First-principles data

Formula & Symmetry & Case & Method & Remark & Isotropic hyperfine parameter a for ¹⁷O [MHz] & A$_{dip}$(¹⁷O) (A∥ = A$_{iso}$ + 2A_dip) [MHz] & Oxygen-17 quadrupole coupling constant (QCC) [MHz] & Site spin magnetisation (Voronoi-cell integration) [electrons] \\
\hline
HfO$_2$ & Pca2$_1$, no. 29 & N$_{\mathrm{O}}$–N$_{\mathrm{O}}$, charge -1, spin 1/2, on the O site with 3 Hf at a mean 2.10 Å and the O site with 4 Hf at a mean 2.18 Å, about C1 symmetry, nucleus: O with 4 Hf at 2.12 to 2.26 Å, 2.8 Å from the atom with the most spin & DD-PBE0 on HSE06 geometries & this charge is never the stable one; the electron may be partly the host's own & -8.47 & -4.18 & -1.18 & 0.025 \\